First-principles data

compound & symmetry & case & theory & remark & result \\
\hline
CsRbPdCuCl$_{6}$ & I$\bar{4}$m2 & - & WC & - & electronic density of states near the Fermi level (within about 0.4 eV) 0.245 states/eV per atom \\
InGa$_{5}$N$_{4}$As$_{2}$ & P1 & - & r2SCAN meta-GGA & - & electronic density of states near the Fermi level (within about 0.4 eV) 0.035 states/eV per atom; frequency of the highest optical mode at Γ in the computed cell 605.8 1/cm; E$_{mix}$ (ref. In$_{3}$N$_{2}$As and Ga$_{3}$N$_{2}$As, both Imm2) 3.898 meV atom⁻¹ \\
SiGeC2 & Ama2 & - & optPBE-vdW & - & electronic density of states near the Fermi level (within about 0.4 eV) 0.278 states/eV per atom \\
HfIr2Ga & Fmmm & - & HSE06 hybrid DFT & - & electronic density of states near the Fermi level (within about 0.4 eV) 0.171 states/eV per atom \\
Zr3Ge2Sn & P3m1 & - & mBEEF & - & electronic density of states near the Fermi level (within about 0.4 eV) 0.656 states/eV per atom \\
intermetallic BaCu$_{2}$Ga & C2/m & - & r2SCAN meta-GGA & doubtful & electronic density of states near the Fermi level (within about 0.4 eV) 0.571 states/eV per atom \\
intermetallic Mg$_{6}$IrRh$_{2}$Cu$_{3}$ & C2/m & at 3 GPa & DFT (PBEsol) & - & electronic density of states near the Fermi level (within about 0.4 eV) 0.329 states/eV per atom \\
CrNb$_{2}$CN$_{2}$ & Immm & +3% biaxial strain in the (010) plane & DFT (PBEsol) & - & electronic density of states near the Fermi level (within about 0.4 eV) 0.484 states/eV per atom; frequency of the highest optical mode at Γ in the computed cell 678.2 1/cm; maximum local spin moment 2.078 μ_B; strain-induced change in total energy 29.37 meV atom⁻¹; avg. in-plane stress (+ = tension) 14.13 GPa \\